We ran RPBE + Boltzmann transport with electron-phonon scattering on LiPdIn2 [Fm-3m, cubic] (remark: the same calculation in r2SCAN missed its lab check) and found that its phonon-limited resistivity at 295 K is 10.5 μΩ cm and its electron mean free path at 295 K, as ρλ over the phonon-limited resistivity is 11.2 nm. We ran optB88-vdW//r2SCAN+rVV10 on the reaction MoO2Cl2 → MoOCl* + O* + Cl* (in which further bonds part too) on Ru(0001) (clean surface) (1.01 nm² surface unit cell) (remark: not checked against measurements; other bonds change too) and found that its reaction energy (from the separated reactants to the adsorbed products) is -3.03 eV. We ran optB88-vdW//rev-vdW-DF2 on cyclo-CH2CHCHCHCHCH_ads at the Mo(110) surface (remark: the same calculation in rev-vdW-DF2 missed its lab check) and found that its formation energy (against CH4(g) and H2(g)) is 4.15 eV. We ran ωB97M-V/SMD//B3LYP-D4 on the transition state in the aqueous cleavage of the Ge-H bond of Ge(SiH3)3-H (a cluster model of SiGe) by HF2⁻ (3 further explicit waters, etchant at 1 mol/L, direct path with no adduct; at this point: Ge-F forms, Ge-H breaks and H transfer) and found that its Ge-H Wiberg bond order (bond to the leaving group) is 0.33, its intrinsic atomic orbital charge on the central Ge is 0.20 e, its intrinsic atomic orbital charge on the leaving H is -0.25 e and its Ge-F Wiberg bond order (forming bond) is 0.34. We ran scalar-relativistic CCSD(T) on an isolated Ca⁰–Bi⁰ atom pair (collision: head-on, energy: CM frame, electronic state: lowest found) (remark: not checked against measurements; lacks spin-orbit coupling, which matters here; less sure, as one determinant describes the pair poorly) and found that its distance of closest approach (at 1 eV) is 2.387 Å. We ran PBEsol on substitutional P (P_Ta) in the off-centre configuration in TaSi2 [P6222, hexagonal] (remark: not checked against measurements) and found that its formation energy relative to that of P's most stable site (extreme Ta-rich limit, where a native defect costs no energy) is 6.20 eV, its formation energy relative to that of P's most stable site (extreme Si-rich limit, where a native defect costs no energy) is 0.00 eV and its formation energy relative to that of P's most stable site (chemical potentials midway between their two extremes) is 3.09 eV. We ran LAK on r2SCAN geometries on an O atom (neighbours In at 2.05 Å (which has 6 O), In at 2.08 Å (4 O), In at 2.16 Å (6 O); 2.49 Å from the defect) at an O vacancy holding two H (charge +1; as two H on metals; the missing O was bonded to 1 In and 3 Zn; nearest metals In at 1.9 Å, Zn at 2.1 Å, Zn at 2.2 Å, Zn at 2.4 Å and In at 3.3 Å) in amorphous In-Zn-O with In:Zn = 1:3 (remark: a learned potential made the glass; the structure isn't a minimum in HSE06; this form is never the stable one in HSE06) and found that its isotropic ¹⁷O hyperfine coupling is -19.6 MHz, its principal ¹⁷O hyperfine value (smallest in size) is -9.1 MHz, its principal ¹⁷O hyperfine value (middle in size) is -9.4 MHz and its principal ¹⁷O hyperfine value (largest in size) is -40.2 MHz. When Ru at an interstitial site (Ru_{i}) in orthorhombic GeSe is calculated with r2SCAN+rVV10 with HSE06 band edges (remark: a lower state may be missing; less sure for a partly filled d or f shell; a charge may not be stable), the transition level above valence band (0/-1) is 0.76 eV, the transition level below conduction band (0/-1) is 0.59 eV, the transition level above valence band (-1/-2) is 0.85 eV and the transition level below conduction band (-1/-2) is 0.50 eV. We ran r2SCAN+rVV10 on the etch step (*Si)3Si(OH) + HF(g) → (*Si)3SiF + H2O(g) (HF replacing OH) on Si(111), with one OH on each top Si atom (surface unit cell of 1.15 nm²) (remark: this method missed its lab check on barriers) and found that its activation barrier (from the adsorbed state) is 0.81 eV, its transition-state energy (relative to the separated reactants) is 0.01 eV and its reverse barrier (from the adsorbed products) is 0.65 eV. When a rutile TiO2 supercell (8 formula units) containing 1 interstitial Li plus 1 La substituting for Ti (lowest in energy of the arrangements tried, cell shape and volume relaxed, space group P1) is calculated with PBEsol (remark: not checked against measurements; the rutile cell is partly reconstructed), the lowest zone-center optical phonon (25-atom cell, no LO-TO splitting) is 71 cm-1 and the highest zone-center optical phonon (25-atom cell, no LO-TO splitting) is 832 cm-1. We ran HSE06 on CaCu [P21/m, monoclinic] (r2SCAN-relaxed structure, b < a < c) and found that its mean Fermi velocity is 6.61 ×10⁵ m/s. When an O atom (bonded to 2 Ga and 1 Zn at 1.82 to 2.01 Å) in reduced-density amorphous InGaZnO4 (ρ = 5.53 g cm⁻³) (defect-free, melt-quenched sample 7) is calculated with r2SCAN with semicore states (remark: such values missed their lab check; a learned potential made the glass), the quadrupole coupling C_Q of ¹⁷O is 5.77 MHz. When the gas-phase dissociative electron attachment e⁻ + GaCl2(NHtBu) → GaCl2 + NHtBu⁻ is calculated with ωB97M-V//ωB97X-D3(BJ) (remark: not checked against measurements), the thermochemical threshold energy at 0 K is 2.71 eV. When an In atom (bonded to 5 O and 1 H; to 5 O without the defect; 2.23 Å from the defect) at interstitial H (charge -1; as H on metal; nearest metals In at 1.8 Å, In at 2.2 Å, In at 2.8 Å, In at 3.4 Å and In at 3.5 Å) in am-In2O3 is calculated with r2SCAN (remark: not checked against measurements; a learned potential made the glass; usually not the lowest form at this charge; without the cell's charged background, about 0.2 eV higher per unit of positive charge; with the core hole its sign may differ), the initial-state In 1s binding-energy shift (relative to its element's mean in the defect-free film) is -0.24 eV and the initial-state In 1s binding-energy shift (relative to the same atom without the defect) is -0.08 eV. When In-doped layered hexagonal AlN (25% of cation sites, layers held flat) (0 GPa, Al36In12N48 quasirandom supercell, single configuration) is calculated with PBEsol (remark: the same calculation in HSE06 missed its lab check), the calculated band gap (counting any defect levels) is 1.77 eV. We ran r2SCAN on an In atom (with a share of the trapped electrons; neighbours O at 2.21, 2.21 and 2.26 Å; nearest metal In at 3.15 Å; 3.88 Å from the defect) at interstitial H (charge -1; as a hydroxyl; nearest metals In at 2.6 Å, In at 2.6 Å, In at 2.8 Å, Zn at 3.1 Å and In at 3.2 Å) in a-In–Ga–Zn–O with cation ratio In:Ga:Zn = 2:2:1 (remark: such values missed their lab check, which had only other elements; a learned potential made the glass; metals trap two of the electrons, and in HSE06 such forms are almost never as stable as charge +1; includes a lasting rearrangement of the glass; the sign means little, as η is near 1) and found that its quadrupole coupling C_Q of ¹¹⁵In is -219 MHz and its field-gradient asymmetry η is 0.94. When one CO molecule on free-standing monolayer h-BN with a ten-atom hole (two fused rings) whose 8 rim atoms each carry one H (saddle-point configuration for permeation, upper denotes one of the optimized defect's two different faces) is calculated with HSE06-D3(BJ) on r2SCAN+rVV10 geometries, the calculated gap between the filled and empty levels at Γ (in a periodic sheet of 94 atoms) is 4.81 eV. When the reaction Al(acac)(CH3)2* → Al(acac)(CH3)* + CH3* on Al-terminated θ-CuAl2(001) (acac: acetylacetonate) is calculated with harmonic transition-state theory on RPBE//rev-vdW-DF2, the log10 of the forward rate constant in s⁻¹ (200 °C) is 5.6, the log10 of the forward rate constant in s⁻¹ (300 °C) is 6.8, the log10 of the forward rate constant in s⁻¹ (400 °C) is 7.6, the log10 of the backward rate constant in s⁻¹ (300 °C, per site at unit coverages) is 3.1 and the log10 of the reaction probability per collision from the gas (300 °C) is -11.8. When Ca/Ti co-substituted wurtzite AlN with cation-site fractions of 16.7% Ca and 16.7% Ti ((0001) film, +3% biaxial strain, one Al32Ca8Ti8N48 SQS) is calculated with LDA (remark: not checked against measurements), the longitudinal sound speed along c at open circuit is 8.11 km/s. We ran PBEsol on O at a substitutional site (OGe) in diamond-cubic Ge (charge state -2, O relaxed off-center, resembling an interstitial–vacancy pair) (remark: rough, as its electronic state depends on the k-points; the host's gap nearly or wholly closes in this functional; rough, as it relaxed to another structure than r2SCAN's; that move may be an artifact of one k-point; rough, as its distortion may be an artifact of one k-point) and found that its stretching force constant between O and Ge (the nearest Ge among the neighbors of O and of its starting site) is 10.5 eV/Å², its stretching force constant between O and Ge (the 2nd nearest Ge among the neighbors of O and of its starting site) is 9.5 eV/Å², its stretching force constant between O and Ge (the 3rd nearest Ge among the neighbors of O and of its starting site) is 0.3 eV/Å², its stretching force constant between O and Ge (the 4th to 5th nearest Ge among the neighbors of O and of its starting site) is 0.8 eV/Å² and its stretching force constant between O and Ge (the 6th nearest Ge among the neighbors of O and of its starting site) is 0.3 eV/Å². We ran r2SCAN on an In atom (bonded to 6 O; 3.70 Å from the defect) at an O vacancy (charge +2; the missing O was bonded to 2 In and 2 Zn; nearest metals Zn at 1.9 Å, In at 2.2 Å, In at 2.3 Å, Zn at 2.6 Å and Ga at 3.2 Å) in a-In–Ga–Zn–O with cation ratio In:Ga:Zn = 5:1:6 (remark: not checked against measurements; a learned potential made the glass; without the cell's charged background, about 0.2 eV higher per unit of positive charge; with the core hole its sign may differ) and found that its initial-state In 1s binding-energy shift (relative to its element's mean in the defect-free film) is 0.22 eV and its initial-state In 1s binding-energy shift (relative to the same atom without the defect) is 0.13 eV. When F replacing O in the TiN(001)/m-HfO2(010)/TiN(001) MIM stack (monoclinic HfO2 region, 9.9 Å away from the last atomic plane of the electrode at interface 1, bonded to 3×Hf, 9.4×10¹³ cm⁻²) is calculated with r2SCAN (remark: one site in one model), the charge state at the electrode's Fermi level is 1 e, the number of Bader electrons that the electrode gains from the defect is 0.43, the Bader charge of the F atom is -0.80 e and the length of the F atom's shortest bond, to Hf is 2.15 Å. When the gas-phase dissociative electron attachment e⁻ + GaHEt → GaH + C2H5⁻ is calculated with B2GP-PLYP-D3(BJ)//ωB97X-D3(BJ) (remark: not checked against measurements), the thermochemical threshold energy at 0 K is 1.62 eV. When antiparallel BL ZrSe2 in the AbC AcB → AbC BaC sliding transition (layers pressed together at 8 GPa, registry given from bottom to top, anions as capital letters) is calculated with HSE06-D3(BJ) on r2SCAN+rVV10 geometries (remark: not checked against measurements), the change in the electrostatic potential step (vacuum above minus below) is -104.3 mV and the switchable 2D polarization (half the magnitude of the change in the vertical dipole per area) is 0.462 pC/m.